compound	case	theory	remark	result
La at the Hf site in amorphous HfO2 and amorphous SiO2 between TiN(001) electrodes with 1.7 additional O per nm²	8.7 Å from the electrode's outer plane at interface 1 (with the amorphous HfO2) and 3.5 Å from the boundary between the oxides, in the amorphous HfO2, at a site bonded to 7 O, 8.6×10¹³ per cm²	LAK	one site in one model; includes a wider rearrangement of the stack; a lone defect's would differ; not checked against measurements	ΔEf at the electrode Fermi energy (reference states: dhcp-La, hcp-Hf) -0.42 eV
interstitial O in a heterostructure of monoclinic HfO2(010) between TiN(001) electrodes carrying 3.7 extra O per square nanometre	9.4×10¹³ defects/cm² in monoclinic HfO2, 6.7 Å from the electrode's outermost atomic layer at interface 1	DFT-r2SCAN	one site in one model; a lone defect's would differ; only one void was searched; not checked against measurements	defect formation energy at the electrode Fermi level, referenced to O2 molecules -0.97 eV
Ti on Hf's site in a stack of monoclinic HfO2(010) between Mo(110) electrodes with 5.6 more O per nm²	10.5 Å from the electrode's outer plane at interface 2, in the monoclinic HfO2, at a site bonded to 7 O, 9.4×10¹³ per cm²	DFT-r2SCAN	one site in one model; not checked against measurements	formation energy at the electrode Fermi level, referenced to hcp Ti and hcp Hf 1.79 eV
interstitial B in a stack of amorphous Al2O3 between Ru(0001) electrodes	1.5 Å from the electrode's outer plane at interface 1, 10.5×10¹³ per cm²	DFT-HSE06	one site in one model; run without spin; not checked against measurements	formation energy at the electrode's Fermi level (against α-rhombohedral B) -1.44 eV